Simulation summary

CH3NC(CH3)NC on the (0001) surface of ruthenium was studied in rev-vdW-DF2, where its minimum adsorbate–surface C–Ru distance equals 2.00 angstrom, its minimum adsorbate–surface N–Ru distance equals 2.09 angstrom, its max. C-N bond length (adsorbate) equals 1.45 angstrom and its d(C–C) in the adsorbate equals 1.50 angstrom.